Simulation summary

Compound; System; Theory; Remark; a_iso(¹⁴N) [MHz]; Nitrogen-14 anisotropic hyperfine parameter (A∥ − a)/2 [MHz]; ¹⁴N NQCC [MHz]; Atomic spin population (Voronoi partitioning) [electrons]
β-Si3N4; Fe substituting for Si, charge 0, spin 2, about Cs symmetry, nucleus: N with 2 Si at 1.73 Å and 1 Fe at 1.83 Å, 1.83 Å from the atom with the most spin; DD-PBE0 on HSE06 geometries; the ground state is unsure; 3.76; 1.94; -1.70; 0.108